Q: What does r²SCAN give for Pd₂GeSb (Pmc2₁)?
A: The crystallographic density Dx is 9.131 g/cm3, the mean distance to the closest neighbouring atom is 2.575 Å, the lattice constant a is 3.912 Å, the b lattice parameter is 6.605 Å, the cell parameter along the c axis is 5.732 Å and the mean bond length between the Pd site and its 10 nearest neighbours is 2.858 Å.

Task: estimate the B3PW91 result for LaLi₂InO₄ (P3̄m1).
Answer: theoretical Eg^dir 3.708 eV

Task: estimate the optB86b-vdW result for C16 Zr2Ni (I4/mcm).
Answer: DOS within ~0.2 eV of EF 1.051 states/eV per atom

Task: estimate the r²SCAN result for ordered Cs₀.₂Na₀.₈H (C2/m).
Answer: low-frequency dielectric constant 10.1